According to r2SCAN, the (100) facet of Ir2Si (P2/m) has a work function of 4.94 eV.
According to r2SCAN, the (11-23) facet of Mo3Te4 (R-3) has a work function of 5.15 eV.
At the r²SCAN+rVV10 level, HgInPSe (R3m) shows a net moment of 0.00 μB per atom.
According to r²SCAN+U, holmium titanate pyrochlore has an energy of formation of -3.71 eV per atom.
At the r2SCAN level, neutral V_Y in Y4HfNb2O12 (C2/m) shows a change of the net moment by a vacancy of 1 μB.
According to r²SCAN+rVV10, Ni2Cu4InSb (P-4m2) has a density of 9.49 g/cm³, an energy above competing phases of 127 meV/atom, a cohesive energy of 3.98 eV/atom and a states at Fermi level of 0.36 per eV per atom.
At the r2SCAN level, NaLa4In2N3 (R-3m) shows an energy above competing phases of 109 meV/atom and a states at Fermi level of 0.45 per eV per atom.
According to r2SCAN, Ac3MnSi5 (Fdd2) has a volume of 24.0 Å³ per atom.
According to r²SCAN0, neodymium oxide (P-3m1) has a density of 7.30 g/cm³. As measured, it has a density of 7.24 g/cm³.
According to HSE06, rubidium perchlorate (P21/m) has a calculated band gap of 7.94 eV.
According to r2SCAN, the (10-1) facet of ScTi2N3 (C2/m) has a surface energy of 1.47 J/m².
At the r2SCAN level, Cu3OCl2 (Imm2) shows an energy of formation of -0.59 eV per atom.
At the r²SCAN+U level, PtMoO4 (C2/c) shows a density of 6.00 g/cm³ and an energy above competing phases of 84 meV/atom.
At the r²SCAN+rVV10 level, RbKCuTaSe4 (F222) shows a net moment of 0.00 μB per atom.
According to r2SCAN, the (110) facet of BaSrMgMoO6 (F-43m) has an ionization potential of 5.69 eV.
At the r2SCAN level, Li6CaTe4 (P42/nmc) shows a holes' distance to the next band at their edge of 0.04 eV.